MgSnSeO6 (P312); r²SCAN (remark: without LO-TO splitting); maximum zone-center phonon frequency (no LO-TO splitting): 675 cm⁻¹
RbClF (I4/mmm); GGA-PBEsol (remark: without LO-TO splitting); maximum zone-center phonon frequency (no LO-TO splitting): 424 cm⁻¹
monoclinic WO3 (P21/c), -3% uniaxial strain along [100]; HSE (remark: without LO-TO splitting); maximum zone-center phonon frequency (no LO-TO splitting): 1110 cm⁻¹
Ca$_{2}$AgZn$_{2}$ (Immm); r²SCAN (remark: without LO-TO splitting); maximum zone-center phonon frequency (no LO-TO splitting): 200 cm⁻¹
SrCaNCl (R-3m); DFT-LDA (remark: without LO-TO splitting); maximum zone-center phonon frequency (no LO-TO splitting): 505 cm⁻¹
ZnGa2STe2Se (P1), -1.6% biaxial strain in the (100) plane; r²SCAN (remark: without LO-TO splitting); maximum zone-center phonon frequency (no LO-TO splitting): 325 cm⁻¹
CaF2-type nickel disilicide; GGA-PBEsol (remark: without LO-TO splitting); maximum zone-center phonon frequency (no LO-TO splitting): 331 cm⁻¹
Ta$_{6}$Cr$_{2}$FeCo$_{3}$ (Immm); GGA-PBEsol (remark: without LO-TO splitting); maximum zone-center phonon frequency (no LO-TO splitting): 276 cm⁻¹
KZnP (P6$_{3}$/mmc); DFT-LDA (remark: without LO-TO splitting); maximum zone-center phonon frequency (no LO-TO splitting): 342 cm⁻¹
SrBi$_{2}$Sc$_{2}$O$_{7}$ (R32); r²SCAN (remark: without LO-TO splitting); maximum zone-center phonon frequency (no LO-TO splitting): 780 cm⁻¹
LiSrAs (P4/nmm), constrained to the LiSrP lattice; DFT-LDA (remark: without LO-TO splitting); maximum zone-center phonon frequency (no LO-TO splitting): 441 cm⁻¹
Ga3Al2PAs4 (R3m), -0.8% uniaxial strain along [11-20]; PET-OMat-S+D3(BJ) (machine-learned potential) (remark: without LO-TO splitting); maximum zone-center phonon frequency (no LO-TO splitting): 383 cm⁻¹
PtGeSi (F-43m); HSE (remark: without LO-TO splitting); maximum zone-center phonon frequency (no LO-TO splitting): 249 cm⁻¹
ZrNbNiSi$_{3}$ (Amm2); r²SCAN (remark: without LO-TO splitting); maximum zone-center phonon frequency (no LO-TO splitting): 388 cm⁻¹
CaCu2Sn2 (C2/m); GGA-PBEsol (remark: without LO-TO splitting); maximum zone-center phonon frequency (no LO-TO splitting): 222 cm⁻¹
Nb$_{3}$Ni$_{2}$ (I4/mmm); PET-OMat-S (machine-learned potential) (remark: without LO-TO splitting); maximum zone-center phonon frequency (no LO-TO splitting): 223 cm⁻¹
Cs2KZrOF5 (I4mm); SevenNet-l3i5 (machine-learned potential) (remark: without LO-TO splitting); maximum zone-center phonon frequency (no LO-TO splitting): 763 cm⁻¹
antiperovskite potassium auride oxide; r²SCAN (remark: without LO-TO splitting); maximum zone-center phonon frequency (no LO-TO splitting): 252 cm⁻¹
Na$_{3}$VS$_{3}$Se (R3m), constrained to the Ag$_{3}$VS$_{3}$Se lattice; MACE-MPA-0 (machine-learned potential) (remark: without LO-TO splitting); maximum zone-center phonon frequency (no LO-TO splitting): 455 cm⁻¹
MgYIr$_{4}$ (F$\bar{4}$3m); r²SCAN (remark: without LO-TO splitting); maximum zone-center phonon frequency (no LO-TO splitting): 244 cm⁻¹
B$_{2}$NP (P3m1); HSEsol (remark: without LO-TO splitting); maximum zone-center phonon frequency (no LO-TO splitting): 1025 cm⁻¹
Cu$_{2}$TlAlSe$_{4}$ (I$\bar{4}$2m); PET-OMat-S (machine-learned potential) (remark: without LO-TO splitting); maximum zone-center phonon frequency (no LO-TO splitting): 351 cm⁻¹
HfPt$_{2}$Se$_{5}$Te (P3m1), (0001)-plane biaxial strain: -0.8%; rVV10 (remark: without LO-TO splitting); maximum zone-center phonon frequency (no LO-TO splitting): 213 cm⁻¹
Sc$_{6}$YGaO$_{12}$ (R$\bar{3}$); r²SCAN (remark: without LO-TO splitting); maximum zone-center phonon frequency (no LO-TO splitting): 652 cm⁻¹